First-principles data

Task: estimate the r2SCAN+rVV10 result for amorphous Sn41In29Ga23Zr7 oxide (remark: a learned potential made the glass).
Answer: mass density ρ_m 6.340 g/cm³, modulus of elasticity 122.012 GPa, average cation coordination number 5.539, average bond length 2.066 angstrom and energy of formation from the elements -1.954 eV atom⁻¹